DFT results

Crystal & System & Functional & Remark & Result \\
\hline
bare amorphous InGaZnO4 & C atom (bonded to 2 C and 2 Co) of intact adsorbed dicobalt hexacarbonyl tert-butylacetylene, coverage 0.86 per nm² & HSE06 ΔSCF on r2SCAN+rVV10 geometries & its lab check passed, but had no case like this; one small patch, and a learned potential made the glass & C 1s core ionization energy (relative to the vacuum level of the surface with no adsorbate, calibrated using one experimental peak) 290.27 eV \\
chlorine at the Σ3 (112)[1$\bar{1}$0] symmetric tilt grain boundary in fcc rhodium & solute concentration at the boundary of 1 atom/0.71 nm² & DFT (r2SCAN) & only its sign was checked against measurements & free-surface minus interface segregation energy per solute atom (Rice-Wang, negative = embrittling), with the most stable site on either fracture surface -4.17 eV; ΔW$_{sep}$ (solute at its lowest-energy fracture-surface site) -0.94 J/m2 \\